Simulation summary

a-InGaZnO4 obtained at a quenching rate of 3 K ps⁻¹, O atom (bonded to 1 In, 1 Ga and 2 Zn; 3.78 Å from the defect) at interstitial H (charge +1; as a hydroxyl; nearest metals Zn at 2.3 Å, Ga at 2.4 Å, In at 2.5 Å, In at 2.8 Å and Zn at 3.0 Å) | r²SCAN (remark: such values missed their lab check; a learned potential made the glass; includes a lasting rearrangement of the glass) | quadrupole coupling C_Q of ¹⁷O: -2.56 MHz | field-gradient asymmetry η: 0.37